We ran DFT (LDA) on HgSn2ZnTe4 (space group C2/m) and found that its volume per atom is 27.1 A^3/atom.